Co2Pd (P-3m1) was studied in DFT-LDA, where its density of states within about 0.2 eV of the Fermi level equals 0.918 states/eV per atom, its mean Fermi velocity equals 3.566 10⁵ m/s, its spin polarisation near the Fermi level equals -61.89 % and its largest spin moment on one atom equals 1.744 μB.
Within vdW-DF, TiTaGe$_{2}$Si$_{2}$(110) (#22) (8.4 Å film) is found to have a computed band gap of 0.0 eV.
Within HSE06@PBE, ZnGeCl$_{6}$ (#5) is found to have a computed smallest direct gap of 3.874 eV.
A two-dimensional crystal of CdI2-type hafnium diselenide (1 layer) was studied in r²SCAN, where its electron affinity equals 5.0 eV.